First-principles data

At the r2SCAN meta-GGA level, a single interstitial Mg atom in a-Ti37Al27C36 (initially placed in the largest voids and relaxed, averaged over sites) (remark: not checked against measurements; a learned potential made the glass) shows a solution energy (against bulk Mg) of 0.66 eV.
At the r²SCAN+rVV10 level, the etch step (*O)3SiF + HF(g) + HF(g) → (*O)2SiF2 + *OH + HF(g) (HF breaking the Si-O back bond, with a second HF as the proton's relay) on amorphous SiO2 with 1.4 free OH per nm² (at the Si that starts bonded to F at 1.58, O at 1.63, O at 1.63 and O at 1.65 Å, whose 1.65 Å bond breaks, 1.45 nm² cell) (remark: not checked against measurements; a lower adsorbed state, with the proton already passed, may exist; one patch of a glass that a learned potential made; one site of one small amorphous model; the surface is metastable, as it has a lower form) shows a co-adsorption energy of both molecules before reaction (negative if bound) of -0.98 eV.
At the r²SCAN+rVV10 level, HBr/a-HfO2 (coverage 7.5 nm⁻², clean starting surface) (surface unit cell of 1.20 nm²) (remark: a rebuilt layer, which a real surface needn't reach; from a provisional projection; one patch of a glass that a learned potential made) shows a mean ICOHP of the intact back bonds to O before the modification (lifted surface Hf bonded to 5 Br of the added atoms) of -6.24 eV and a mean ICOHP of the intact back bonds to O after the modification (lifted surface Hf bonded to 5 Br of the added atoms) of -4.68 eV.
At the ωB97X-D3(BJ) level, gaseous IrCp(thf) (name: (cyclopentadienyl)(tetrahydrofuran)iridium) (remark: a ground state's spin is unsure) shows a Hirshfeld charge on the Ir atom of -0.09 e, a Hirshfeld charge on the cyclopentadienyl ligand of -0.15 e, a Hirshfeld charge on the tetrahydrofuran ligand of 0.24 e, a Hirshfeld spin population on the Ir atom of 1.55, a Hirshfeld spin population on the cyclopentadienyl ligand of 0.36 and a Hirshfeld spin population on the tetrahydrofuran ligand of 0.09.
According to harmonic transition-state theory on RPBE//rev-vdW-DF2, the surface reaction Sc(CH3)I2(ads) + H(ads) → ScI2(ads) + CH4(ads) on Al/Sc-terminated Al3Sc(111) (remark: the saddle is only one stage's, and another may be higher; DFT didn't follow the whole path) has a log10 of the forward rate constant in s⁻¹ (200 °C, per site at unit coverages) of 4.9, a log10 of the forward rate constant in s⁻¹ (300 °C, per site at unit coverages) of 6.3, a log10 of the forward rate constant in s⁻¹ (400 °C, per site at unit coverages) of 7.4 and a log10 of the backward rate constant in s⁻¹ (300 °C, per site at unit coverages) of 4.1.
At the collision-limit rate theory on CCSD(T)//ωB97X-D3(BJ) level, gas-phase ligand exchange between HfF4 and AlI3 to form HfF3I and AlFI2 (remark: not checked against measurements; no saddle was found, and the real rate may be far lower; the pair may be trapped as a complex) shows a log10 of an upper bound on the rate constant in cm³ molecule⁻¹ s⁻¹ (100 °C, high-pressure limit) of -9.8, a log10 of an upper bound on the rate constant in cm³ molecule⁻¹ s⁻¹ (200 °C, high-pressure limit) of -9.7, a log10 of an upper bound on the rate constant in cm³ molecule⁻¹ s⁻¹ (300 °C, high-pressure limit) of -9.7 and a log10 of an upper bound on the rate constant in cm³ molecule⁻¹ s⁻¹ (400 °C, high-pressure limit) of -9.7.
At the r²SCAN on r²SCAN+rVV10 geometries level, a surface O atom (bonded to 3 Ir, and to Al of the adsorbate; 0.1 Å above the adsorbate-free surface's top heavy atom) beside intact adsorbed AlMe2Cl on Ir(111)-(2×2) with 0.25 ML of O in fcc sites (surface coverage 0.98 nm⁻²) (remark: at best metastable, as a reacted form is lower) shows a Bader charge of O (ground state) of -1.13 e and a Bader charge of O (with the core hole, counting its charge) of -0.80 e.
At the RPBE level, Co (P63/mmc) (ferromagnetic) shows a net moment of 1.67 μB/atom. In experiments on Co (phase not stated), the saturation moment per atom is 1.72 μB (at absolute zero).
At the r2SCAN meta-GGA level, a Zn atom (bonded to 4 O at 1.90 to 2.07 Å) in amorphous indium gallium zinc oxide with an atomic ratio of In:Ga:Zn = 3:1:2 (melt-quench model no. 7, without defects) (remark: such values missed their lab check; a learned potential made the glass) shows a quadrupole coupling C_Q of ⁶⁷Zn of 9.8 MHz and a field-gradient asymmetry η of 0.13.
At the rev-vdW-DF2//r²SCAN+rVV10 level, the etch step (*Si)2(*SiH)SiH + H2O2(g) → (*Si)2SiH(OH) + *SiH(OH) (H2O2 breaking the Si-Si dimer bond) on Si(100)-(2×1) surface with every surface dimer terminated by one H per atom (surface unit cell of 1.18 nm²) (remark: not checked against measurements; other bonds change too) shows a reaction energy (from the separated reactants to the product) of -4.73 eV.
According to HSE06 on r²SCAN geometries, a Zn atom (neighbours O at 1.92, 1.97, 2.03 and 2.03 Å; nearest metal Zn at 2.85 Å; 5.23 Å from the defect) at an O vacancy (charge +1; the missing O was bonded to 1 Ga and 3 Zn; nearest metals Ga at 2.0 Å, Zn at 2.2 Å, Zn at 2.3 Å, Zn at 2.7 Å and Zn at 3.3 Å) in amorphous Ga-Zn oxide (Ga:Zn = 1:2) (remark: a learned potential made the glass; this form is never the stable one in HSE06) has a net s spin on the atom (in its PAW sphere) of 0.002 electrons, a net p spin on the atom (in its PAW sphere) of 0.001 electrons and a net d spin on the atom (in its PAW sphere) of 0.000 electrons.
At the rev-vdW-DF2 level, surface-bound SiCl3F on PtSi (011) in the b < a < c axis setting, Si-terminated (remark: this method missed its lab check) shows an adsorption energy (negative if bound) of -0.38 eV and a formation energy (against HF(g), SiH4(g), HCl(g) and H2(g)) of -4.01 eV.
At the PBEsol on r²SCAN+rVV10 geometries level, a short-circuited Ru(0001)/Hf0.5Zr0.5O2(111)/Ru(0001) capacitor with a polar Pca2_1 film (6 cation planes thick, ordered alloy, hcp Ru strained to fit the film, abrupt single-domain model, polarization counted from cubic fluorite, with 1/4 O removed for each outermost cation at its top interface, polarized away from the top interface) (remark: not checked against measurements; includes any change in the interface's reconstruction) shows an energy change from the stoichiometric interface (relative to O2 at 0 K, uncorrected) of 3.51 eV per O removed.
At the rev-vdW-DF2//r²SCAN+rVV10 level, the reaction toluidine → C7H8N* + H* (by C-H scission, on the surface's metal atoms; toluidine = p-toluidine) on clean TiN(100) (1.16 nm² surface unit cell) (remark: r2SCAN+rVV10 missed its lab check on barriers) shows an activation barrier (from the adsorbed state) of 1.63 eV and a transition-state energy (relative to the separated reactants) of 0.33 eV.
At the RPBE//rev-vdW-DF2 level, dissociation of adsorbed Al(CH3)2ClI into Al(CH3)2Cl* and I* on Al-terminated θ-CuAl2(001) (remark: this method puts whole depositions too far uphill) shows a reaction energy (each species adsorbed separately) of -0.02 eV.
At the r2SCAN meta-GGA level, an O atom (bonded to 1 Ga and 3 Zn; 2.84 Å from the defect) at an O vacancy holding one H (charge -1; as H on metal; the missing O was bonded to 1 In, 1 Ga and 1 Zn; nearest metals In at 2.0 Å, Zn at 2.1 Å, Ga at 2.6 Å, Ga at 3.2 Å and Zn at 3.5 Å) in amorphous In-Ga-Zn oxide (In:Ga:Zn = 1:2:1) (remark: not checked against measurements; a learned potential made the glass; metals trap two of the electrons, and in HSE06 such forms are almost never as stable as charge +1; includes a lasting rearrangement of the glass; without the cell's charged background, about 0.2 eV higher per unit of positive charge; with the core hole its sign may differ) shows an initial-state O 1s binding-energy shift (relative to its element's mean in the defect-free film) of 0.59 eV and an initial-state O 1s binding-energy shift (relative to the same atom without the defect) of 0.13 eV.
At the ωB97X-D3(BJ) level, the reactant complex of the gas-phase reaction HF + Si(NH2)3 → H + SiF(NH2)3 (doublet; second reactant: a molecular model of a K centre, which is a threefold Si with an unpaired electron; surface modeled: silicon nitride) shows an entropy at 298 K and 1 bar relative to the separated reactants of -122.5 J/(mol K), a H-N distance (additional bond between the two reactants) of 1.65 Å, a H-N Mayer bond order (additional bond between the two reactants) of 0.17, a total Hirshfeld charge on the first reactant's atoms of -0.15 e and a net spin population on the first reactant's atoms of 0.01.
At the B2GP-PLYP-D3(BJ)//ωB97X-D3(BJ) level, electron-impact cracking of YCl3(PH3) gas to YCl3⁺ + PH3 + 2e⁻ (remark: not checked against measurements) shows a thermochemical threshold energy at 0 K of 11.57 eV.
At the PBEsol on HSE06 geometries level, Co on Ga's site in wurtzite GaN (P63mc) (charge 0, spin 2, about Cs symmetry, nucleus: N with 3 Ga at 1.94 to 1.95 Å and 1 Co at 1.96 Å, 1.96 Å from the atom with the most spin, mean of 3 alike) (remark: not a gapped ground state in this method) shows an isotropic ¹⁴N hyperfine coupling a of 6.25 MHz, an axial ¹⁴N hyperfine coupling b (A∥ = a + 2b) of 1.46 MHz, a quadrupole coupling eQVzz/h of ¹⁴N of -0.38 MHz and a net spin on the atom (in its Voronoi cell) of 0.221 electrons.
According to r2SCAN meta-GGA, Al at the Ru(0001)/TiN(111) coincidence interface with N-terminated TiN (1 solute per 1.01 nm², 16:13 surface unit cell match, twist angle 13.9°, TiN strain 0.3% and 0.3%) (remark: not checked against measurements; an idealized interface, with no sites tried inside the TiN) has a segregation energy from a substitutional site in bulk Ru (negative if bound) (most stable site) of -0.86 eV.
At the rev-vdW-DF2 level, an ordered monolayer of the thiol C11H24S (R-SH → RS* + ½ H2, R = undecyl) on bare (111)-oriented gold surface (5.49 molecules per square nanometre, with 2 in the computational cell) (remark: without the metal adatoms that real thiolates bind; without the herringbone reconstruction) shows a number of gauche bonds in the tails of 0 per cell, a mean number of bonds to the surface of 2 per molecule and a mean bond length from the molecule's S to the surface's Au of 2.52 Å.
At the r²SCAN-D4//PBE0-D3(BJ) level, the gas-phase reaction SiCl2(OMe2) → SiCl2 + Me2O (remark: not checked against measurements) shows a bond dissociation enthalpy at 298 K of 65.1 kJ/mol.
At the rev-vdW-DF2 level, Al(CH3)3Cl(ads) on Mo(110) (remark: a pose with a barely broken bond is lower; some starts fell apart, so it may be short-lived) shows a shortest bond from adsorbate C to surface Mo of 2.64 Å, a shortest bond from adsorbate Cl to surface Mo of 2.52 Å, a longest Al-C bond length within the adsorbate of 2.01 Å and a Al-Cl bond length within the adsorbate of 2.66 Å.
According to DFT (PBEsol), Y,Ti-codoped polar orthorhombic (Pca2_1) ZrO2 with Y on 6.25% and Ti on 3.12% of the cation sites and compensating vacancies on 1.56% of the O sites (zero stress, single Zr29Y2TiO63 SQS, single domain, axis 1 ∥ long axis, axis 3 ∥ P (fluorite reference)) (remark: not checked against measurements; uncertain, as one strain is very soft) has a piezoelectric constant d31 of -2.4 pm/V, a piezoelectric constant d32 of -3.0 pm/V, a piezoelectric constant d15 of -2.4 pm/V and a piezoelectric constant d24 of 11.0 pm/V.
According to rev-vdW-DF2, the reaction iPr-amd* → CH3CH(CH3)NC(CH3)NC(CH3)CH3* + H* on Cu(111) (iPr-amd: N,N'-diisopropylacetamidinate) (remark: not checked against measurements) has a reaction energy (each species adsorbed separately) of 0.65 eV.
At the r²SCAN ΔSCF on HSE06 geometries level, an O atom (bonded to 4 Al at 1.87 to 1.93 Å; 4.4 Å into the amorphous Al2O3 from the interface) in a stack of Al2O3 on the In-terminated (001) face of InP (remark: atoms' shifts narrowly missed their lab check; one small model of the interface) shows a core-level O 1s binding-energy shift (relative to the mean line inside the amorphous Al2O3) of 0.34 eV.
According to scalar-relativistic r²SCAN, an isolated pair of neutral Al and Br atoms (lowest electronic state found, classical scattering by the repulsive part of the potential, by centre-of-mass energy) (remark: not checked against measurements) has a momentum-transfer cross section (at 100 eV) of 3.51 Å², a momentum-transfer cross section (at 300 eV) of 1.96 Å², a momentum-transfer cross section (at 1000 eV) of 0.976 Å² and a momentum-transfer cross section (at 3000 eV) of 0.446 Å².
At the r²SCAN + transition-state theory with r²SCAN vibrations level, Cu3Al (Pmmn) (0.2 at.% excess Al, with the a axis shorter than b) (remark: this method missed its lab check on diffusion in compounds; leaves out a mechanism that could be faster; a lower path may exist) shows a Arrhenius activation energy at 300 °C of the net-transport (not tracer) diffusivity of Cu (along a) of 1.83 eV, a log10 of the net-transport (not tracer) diffusivity of Cu in cm²/s at 100 °C (along a) of -26.8, a log10 of the net-transport (not tracer) diffusivity of Cu in cm²/s at 300 °C (along a) of -18.2, a log10 of the net-transport (not tracer) diffusivity of Cu in cm²/s at 400 °C (along a) of -15.8, a prefactor of the net-transport (not tracer) diffusivity of Cu (along a) of 0.009 cm²/s and an activation volume of the net-transport (not tracer) diffusivity of Cu (along a) of 0.83 atomic volumes.
At the RPBE on r²SCAN+rVV10 geometries level, a shorted capacitor of wurtzite Al0.67Sc0.33N (0001) between Hf(0001) electrodes (8 cation planes thick, ordered alloy with zigzag chains of the rarer cation, hcp Hf strained to fit the film, single domain) (remark: the same calculation in r2SCAN+rVV10 missed its lab check; an interface reacted; a band edge is near the Fermi level in r2SCAN+rVV10, so carriers may spill into the film; includes any change in the interface's bonding) shows a change in the electron barrier on polarization switching (pointing away from the electrode minus toward it) of -0.70 eV.
At the r²SCAN+rVV10 level, the tetragonal (P42/nmc) phase of ZrO2 doped with Ba on 3.12% of cation sites, with 1.56% of the O sites vacant for charge compensation (Zr31BaO63 SQS supercell, one configuration, matched to the polar phase's (111) plane at +1% biaxial strain, own lowest-energy orientation) (remark: not checked against measurements; the tetragonal cell is distorted, and is tetragonal only on average) shows a mean optical permittivity of 5.04.
At the r²SCAN+rVV10 level, the added Zr atom (originally bonded to 6 F) carrying 2 C2H5 (the surface has 2 F fewer) on β-ZrF4(100) plus one ZrF4 formula unit (surface unit cell of 1.54 nm²) shows a Bader charge of the Zr atom of 2.40 e, a total Bader charge of the ligands of -0.74 e, an outward displacement of the Zr atom of 0.04 Å, a length of the Zr atom's shortest bond to the surface of 2.11 Å and a number of the Zr atom's remaining bonds to the surface of 4.
At the B2GP-PLYP-D3(BJ)//ωB97X-D3(BJ) level, the gas-phase dissociative electron attachment e⁻ + SiF(NMe2)3 → Si(NMe2)3⁻ + F (remark: not checked against measurements) shows a thermochemical threshold energy at 0 K of 6.04 eV.